{"formula": "aqueous H2O2/F⁻ oxidation of the Si-H bond, with Si(SiH3)F2-H as a cluster model of silicon", "case": "3 more explicit waters, c(etchant) = 1 mol/L, etchant preassembled, oxidation in multiple steps", "xc": "DLPNO-CCSD(T)/CBS//B3LYP-D4 plus ωB97M-V/SMD solvation", "remark": "this method missed its lab check", "Gibbs energy of the reactant complex relative to the separated reactants (25 °C) [kJ/mol]": 22.7, "Gibbs energy of the first transition state relative to the separated reactants (Si-O forms and H transfer, 25 °C) [kJ/mol]": 29.7, "Gibbs energy of the intermediate relative to the separated reactants (adduct, 25 °C) [kJ/mol]": 10.2, "Gibbs energy of the second transition state relative to the separated reactants (Si-F forms, H-O forms, Si-H breaks, O-O breaks and H transfer, 25 °C) [kJ/mol]": 55.3, "Gibbs energy of the product complex relative to the separated reactants (25 °C) [kJ/mol]": -481.8}
{"formula": "indium phosphide (InP)", "sg": "F-43m", "case": "periodically ordered alloy containing 1 Cd_In per 8 In lattice sites, cell formula In7CdP8, SG F-43m, charge 0, shear plane (111), shear direction [11-2], other σ_ij = 0", "xc": "DFT-r2SCAN", "strain normal to the plane (at 42% shear strain) [%]": -2.9, "strain normal to the plane (at 45.5% shear strain) [%]": -3.2}
{"formula": "substitutional Pt on the Si sublattice with added H, close to the interface of SiO2 on Si(001) (model 3)", "case": "3.4 Å from interface 1 on the Si side", "xc": "DFT-HSE06", "remark": "one site in one model; shallow levels aren't counted; the passivant doesn't stay bonded at the defect", "stable charge with the Fermi level at the VBM of Si [e]": 1, "stable charge with the Fermi level at the CBM of Si [e]": -1}
{"formula": "clean rutile TiO2(110) slab", "case": "ordered monolayer of the phosphonic acid C11H23O3P (R-PO(OH)2 → RPO3H* + H*, R = undec-10-enyl, H* on a surface anion), 3.49 molecules/nm², 2 per cell", "xc": "rev-vdW-DF2", "remark": "sensitive to the slab's thickness; protons moved, so the layer isn't quite the equation's product", "number of gauche bonds in the tails [per cell]": 0, "mean number of bonds to the surface [per molecule]": 1.5, "mean bond length from the molecule's O to the surface's Ti [Å]": 2.08}
{"formula": "a single Ag adatom on Ru(0001) under 3% of biaxial compression", "xc": "DFT-PBEsol", "remark": "the same calculation in r2SCAN+rVV10 missed its lab check on metal adatoms", "adsorption energy from the free atom (negative if bound) [eV]": -2.897}
{"formula": "a parallel bilayer of boron phosphide in Ab Ab stacking", "case": "sites lettered from the bottom, anions in capitals", "xc": "rev-vdW-DF2", "remark": "not checked against measurements", "energy relative to Ab Bc stacking [meV per unit cell]": 54.52, "interlayer spacing between the facing atomic planes [Å]": 4.079}
{"formula": "one Xe atom on free-standing monolayer h-BN with a 13-atom hole (the three rings about one B) whose 9 rim atoms each carry one H", "xc": "rev-vdW-DF2 on r²SCAN+rVV10 geometries", "remark": "r2SCAN+rVV10 missed its lab check on the few such cases measured", "adsorption energy (in its physisorption well, negative if bound) [eV]": -0.181}
{"formula": "the gas-phase dissociative electron attachment e⁻ + SbMe2Ph → SbMePh + CH3⁻", "xc": "B2GP-PLYP-D3(BJ)//ωB97X-D3(BJ)", "remark": "not checked against measurements", "thermochemical threshold energy at 0 K [eV]": 2.49}
{"formula": "clean Al(111)", "case": "band of the antisymmetric Si-C stretch of CH3 bonded to Si (mixed with the rock of CH3 bonded to Si; 2 modes per cell) at the reacting site after the step SiMe3(NMe2) → SiMe3* + NMe2*, A_cell = 1.1 nm²", "xc": "r²SCAN+rVV10", "remark": "the product may have lower forms", "mean length of the stretching bonds [Å]": 1.884, "Cartesian force constant between the bond's two atoms (along the bond) [eV/Å²]": 13.3, "share of the named motion in the band [%]": 54}
{"formula": "cubic Y2O3", "sg": "Ia-3", "case": "complex of a germanium substitutional on yttrium and a silicon substitutional on yttrium, charge 0, on the Y site with 6 O at 2.25 to 2.33 Å and the Y site with 6 O at 2.28 Å, atom: Si with 4 O at 1.65 to 1.69 Å, part of the defect", "xc": "PBEsol ΔSCF on r²SCAN geometries", "remark": "such values missed their lab check; the frozen core may make Si's shifts 10 to 20% too large", "core-level Si 2p binding-energy shift (relative to Si on Y's site at charge +1) [eV]": -0.42}
{"formula": "monoclinic Ga2O3", "case": "complex of an aluminum substitutional on gallium and a magnesium substitutional on gallium, charge +1, spin 1, on the Ga site with 6 O at a mean 2.00 Å and the Ga site with 6 O at a mean 2.00 Å, about C1 symmetry, nucleus: Ga with 4 O at 1.81 to 1.92 Å, 1.92 Å from the atom with the most spin", "xc": "r²SCAN on HSE06 geometries", "quadrupole coupling eQVzz/h of ⁶⁹Ga [MHz]": 29.6, "net spin on the atom (in its Voronoi cell) [electrons]": -0.006}
{"formula": "(0001) surface of β-Si3N4 bearing 6.0 NH2 and 6.0 NH per square nanometer", "case": "band of the Ru-C stretch of CH bonded to two C and Ru (2 modes per cell) at the reacting site after the step N-H* + RuCp2 → N-Ru(C5H5)* + CpH, A_cell = 1.5 nm²", "xc": "r²SCAN+rVV10", "remark": "the product may have lower forms", "mean length of the stretching bonds [Å]": 2.114, "Cartesian force constant between the bond's two atoms (along the bond) [eV/Å²]": 8.6}
{"formula": "bilayer of boron phosphide on MoSSe (S-Mo-Se from the bottom) sliding from AbA Ba to AbA Cb stacking", "case": "stacking written from the bottom layer up, anion sites capitalized, lattice mismatch fully accommodated by strain", "xc": "DFT (LDA)", "remark": "not checked against measurements", "lattice constant [Å]": 3.181, "change in the electrostatic potential step (vacuum above minus below) [mV]": 79.5, "switchable 2D polarization (half the magnitude of the change in the vertical dipole per area) [pC/m]": 0.352, "sliding barrier (out of AbA Cb stacking) [meV per unit cell]": 27.40, "sliding barrier per area (out of AbA Cb stacking) [meV/Å²]": 3.125, "sliding barrier (out of AbA Ba stacking) [meV per unit cell]": 0.63}
{"formula": "(0001) surface of LaF3", "case": "ligand transfer F* + CF3COOH → CF3COO* + HF, which hands CF3COO to a top La atom (originally bonded to 9 F), A = 1.33 nm² per surface cell", "xc": "ωB97M-V//r²SCAN+rVV10", "remark": "not checked against measurements", "adsorption energy before reaction (negative if bound) [eV]": -1.09, "reaction energy (from the separated reactants to the separated products) [eV]": -0.32, "reaction energy (from the separated reactants to the adsorbed products, before desorption) [eV]": -0.98, "desorption energy of the gaseous product [eV]": 0.66}
{"formula": "amorphous InGaZnO_x (In/Ga/Zn molar ratio 5/1/6)", "case": "metal with a share of the trapped electrons at an O vacancy (charge 0)", "xc": "DFT-r2SCAN", "remark": "such values missed their lab check; a learned potential made the glass; some sites may ionize in a larger cell; some sites include a lasting rearrangement of the glass", "size of the quadrupole coupling C_Q of ⁷¹Ga (highest of 7 sites where that is Ga) [MHz]": 21.9, "scatter (1σ) of the size of the quadrupole coupling C_Q of ⁷¹Ga (over 7 sites where that is Ga) [MHz]": 3.9}
{"formula": "the aqueous reaction SiF3(SiH2PH2) + H2O2 → SiF3(OSiH2PH2) + H2O", "case": "undissociated molecules at 1 mol/L in pure water, no explicit solvent", "xc": "LC-ωPBE-D3(BJ)/SMD//B3LYP-D4", "remark": "checked against only a few measurements", "Gibbs energy of reaction at 25 °C [kJ/mol]": -526.0}
{"formula": "Si44O66 model of amorphous SiOₓ with x = 1.5", "case": "one Ar atom, energetically preferred site in one glass model, centered 3.08 Å from the nearest atom of the unperturbed network, closest approach Ar–O at 3.14 Å, guest at rest", "xc": "r²SCAN+rVV10", "remark": "the glass is a bond-switching model", "harmonic wavenumber of the guest with the glass held still (highest mode) [cm-1]": 90, "harmonic wavenumber of the guest with the glass held still (2nd highest mode) [cm-1]": 70, "harmonic wavenumber of the guest with the glass held still (3rd highest mode) [cm-1]": 60}
{"formula": "HfO2(001) (monoclinic, aminated, 3.8 bridging NH2 + 3.8 bridging OH per nm²)", "case": "Hf atom (in C8H25HfN4; bonded to 4 N, and to O and N of the surface) of reacted Hf(NMe2)4 (turned into C8H25HfN4 (with H from the slab, on N and O)), adsorption density 0.95 nm⁻²", "xc": "PBEsol ΔSCF on r²SCAN+rVV10 geometries", "remark": "not checked against measurements; the surface is metastable, as it has a lower form; other products may be lower; less sure for a transition metal in a compound", "core-level Hf 4f7/2 binding-energy shift (relative to Hf bonded to 4 N in gaseous Hf(NMe2)4) [eV]": -0.27}
{"formula": "a-SiO2 with 2.1 OSiMe3/nm² and 2.1 OH/nm²", "case": "Br atom (bonded to Hf; Br-Hf 2.50 Å; one of 2 alike) of intact adsorbed HfBr4, adsorption density 0.69 nm⁻²", "xc": "PBEsol ΔSCF on r²SCAN+rVV10 geometries", "remark": "not checked against measurements; one small patch, and a learned potential made the glass; the surface is metastable, as it has a lower form", "core-level Br 3d5/2 binding-energy shift (relative to Br bonded to Hf in gaseous HfBr4) [eV]": -2.43}
{"formula": "rutile TiO2 with 1 B for Ti and 1 F for O in 16 formula units", "case": "lowest arrangement found, stress-free, space group P1, the ideal rutile cell's axes a ≤ b", "xc": "DFT (LDA)", "remark": "the same calculation in r2SCAN+rVV10 missed its lab check; the rutile cell can't hold a distortion that may lower it; the cell is polar, so this may be a frozen ferroelectric's response; undoped rutile TiO2 comes out much too soft", "soft-mode frequency along a [cm-1]": 82, "soft-mode frequency along b [cm-1]": 156, "soft-mode frequency along c [cm-1]": 92, "soft-mode share of the ionic permittivity along a": 0.16, "soft-mode share of the ionic permittivity along b": 0.16, "soft-mode share of the ionic permittivity along c": 0.20}
{"formula": "amorphous InGaZnO_x (In/Ga/Zn molar ratio 4/2/3)", "case": "O atom (neighbours Ga at 1.90 Å (which has 4 O), Zn at 1.96 Å (4 O), In at 2.13 Å (5 O), Zn at 2.14 Å (4 O); 2.1 Å from the defect) at an O vacancy (charge +2; the missing O was bonded to 1 Ga and 2 Zn; nearest metals Zn at 2.0 Å, Ga at 2.1 Å, Zn at 2.3 Å, In at 3.5 Å and Ga at 3.6 Å), broadened by 1 eV, energy scale aligned to the experimental peak of ZnO", "xc": "r²SCAN with a full core hole", "remark": "such values missed their lab check; a learned potential made the glass", "onset of the O K-edge absorption (where the cross-section reaches 0.25 Mb) [eV]": 532.31, "centroid of the O K-edge absorption (over 528 to 548 eV) [eV]": 538.64, "peak energy of the O K-edge absorption (1st of 3 peaks) [eV]": 534.6, "peak energy of the O K-edge absorption (2nd of 3 peaks) [eV]": 538.6, "peak energy of the O K-edge absorption (3rd of 3 peaks) [eV]": 540.9}
{"formula": "amorphous In-Ga-Zn oxide (In:Ga:Zn = 1:3:2)", "case": "O atom (bonded to 1 In and 2 Ga at 1.89 to 2.10 Å), defect-free, quenched sample 8", "xc": "HSE06 on r²SCAN geometries", "remark": "such values missed their lab check; a learned potential made the glass", "quadrupole coupling C_Q of ¹⁷O [MHz]": 3.03}
{"formula": "4H-SiC", "sg": "P63mc", "case": "As on Si's site next to B on C's site, on the quasi-cubic site of C and the quasi-cubic site of Si, net spin 1 μB at charge +1 and 0 μB at charge 0", "xc": "HISS", "remark": "such values missed their lab check", "relaxation energy (charge +1, from the geometry of charge 0) [eV]": 0.38, "Huang Rhys factor (charge +1, from the geometry of charge 0)": 5.7, "effective phonon energy (charge +1, along the +1/0 configuration coordinate) [meV]": 59, "relaxation energy (charge 0, from the geometry of charge +1) [eV]": 0.49, "Huang Rhys factor (charge 0, from the geometry of charge +1)": 6.5, "effective phonon energy (charge 0, along the +1/0 configuration coordinate) [meV]": 69}
{"formula": "zinc blende SiGe", "case": "iridium substitutional on silicon, ordered compound, not a random alloy, M_tot(q = +1) = 0 μB, M_tot(q = 0) = 1 μB", "xc": "DFT-HSE06", "remark": "such energies were too low in their lab check", "vertical emission energy if radiative (electron capture at charge +1) [eV]": 0.45, "vertical photoionization energy (electron release from charge 0) [eV]": 0.70, "vertical emission energy if radiative (hole capture at charge 0) [eV]": 0.40, "vertical photoionization energy (hole release from charge +1) [eV]": 0.65}
{"formula": "reaction Si2H6* + F* → SiH3SiH2* + HF* on Si-terminated IrSi(011) (axes b < a < c) precovered with 5.1 F per nm²", "case": "lateral cell area: 1.57 nm²", "xc": "harmonic transition-state theory on RPBE//rev-vdW-DF2", "remark": "a bond is so stretched that an adsorbate may be little more than its pieces; the barrier may be too high, as the path starts above the reactants' lowest state; the saddle has no imaginary mode on a rigid slab; DFT didn't follow the whole path", "log10 of the backward rate constant in s⁻¹ (300 °C, per site at unit coverages)": -6.1}
{"formula": "amorphous indium zinc oxide with an atomic In:Zn ratio of 5:1", "case": "O atom (neighbours In at 2.11 Å (which has 5 O), In at 2.13 Å (6 O), In at 2.30 Å (5 O), In at 2.38 Å (6 O); 1.7 Å from the defect) at an O vacancy (charge +2; the missing O was bonded to 3 In; nearest metals In at 2.0 Å, In at 2.3 Å, In at 2.7 Å, In at 3.2 Å and In at 3.3 Å), broadened by 1 eV, energy scale aligned to the experimental peak of ZnO", "xc": "LAK with a full core hole on r²SCAN geometries", "remark": "not checked against measurements; a learned potential made the glass", "peak cross-section of the O K-edge absorption (1st of 4 peaks) [Mb]": 1.14, "peak cross-section of the O K-edge absorption (2nd of 4 peaks) [Mb]": 0.68, "peak cross-section of the O K-edge absorption (3rd of 4 peaks) [Mb]": 0.58, "peak cross-section of the O K-edge absorption (4th of 4 peaks) [Mb]": 0.33}
{"formula": "2H-WS2 (P63/mmc) with Te on 2.08% of the S sites (7.7×10²⁰ cm⁻³)", "case": "bulk layered crystal, periodic array of neutral dopants, at the undoped r2SCAN+rVV10 lattice, no spin-orbit coupling", "xc": "r²SCAN on r²SCAN+rVV10 geometries", "remark": "not checked against measurements", "energy of the conduction valley at 0.25 of the way from K to H relative to the band edge (undoped host) [eV]": 0.168, "change on doping in the energy of the conduction valley at 0.25 of the way from K to H relative to the band edge [eV]": 0.053}
{"formula": "bare TiN(100) surface", "case": "C atom (in C11H10Co2O5; bonded to O and 2 Co) of the adsorbed product of the step CCTBA → CO* + C11H10Co2O5* (CCTBA dissociates at its Co-C bond), adsorption density 0.86 nm⁻²", "xc": "PBEsol ΔSCF on r²SCAN+rVV10 geometries", "remark": "not checked against measurements; the product may have lower forms", "core-level C 1s binding-energy shift (relative to C bonded to O and Co in gaseous CCTBA, a mean over 6 such atoms, after adding the adsorbate-free surface's work function) [eV]": -4.27}
{"formula": "interstitial H in non-crystalline In-Zn oxide of metal ratio In:Zn = 1:3", "case": "mean over samples, Fermi level at the conduction band minimum, against ½H2", "xc": "DFT-HSE06", "remark": "a learned potential made the glass; the activation energy is too high, to judge by measurements", "lowest formation energy plus long-range migration barrier (charge +1) [eV]": 0.02}
{"formula": "clean Ir(111)", "case": "Cl atom (bonded to Ge) of intact adsorbed GeCl4, adsorption density 0.98 nm⁻²", "xc": "PBEsol ΔSCF on r²SCAN+rVV10 geometries", "remark": "its lab check passed, but had no case like this; partly dissociated, with a bond stretched by over 18%; at best metastable, as a reacted form is lower; a charge-transfer final state, so the main line may lie higher", "core-level Cl 2p3/2 binding energy (from the Fermi level, calibrated to one measured line) [eV]": 198.14}
{"formula": "amorphous InGaZnO_x (In/Ga/Zn molar ratio 2/1/1)", "case": "nearest metal to an H on metal at an O vacancy holding two H (charge 0)", "xc": "LAK on r²SCAN geometries", "remark": "such values missed their lab check; a learned potential made the glass", "size of the quadrupole coupling C_Q of ⁶⁷Zn (mean over 4 sites where that is Zn) [MHz]": 22.9, "size of the quadrupole coupling C_Q of ⁶⁷Zn (lowest of 4 sites where that is Zn) [MHz]": 18.3, "size of the quadrupole coupling C_Q of ⁶⁷Zn (highest of 4 sites where that is Zn) [MHz]": 32.0, "scatter (1σ) of the size of the quadrupole coupling C_Q of ⁶⁷Zn (over 4 sites where that is Zn) [MHz]": 6.2}
{"formula": "Sr and Zr co-doped wurtzite GaN (4.17% and 4.17% of cation sites, respectively)", "case": "fully relaxed, one Ga44Sr2Zr2N48 SQS, uniform switching through the layered hexagonal (P6_3/mmc) structure", "xc": "DFT (LDA)", "remark": "not checked against measurements", "switching barrier [meV per formula unit]": 418.4, "energy of the reversed state relative to the start, with the dopants left in place [meV per formula unit]": 6.8, "spontaneous polarization (half the charge switched along c) [μC/cm²]": 130.9}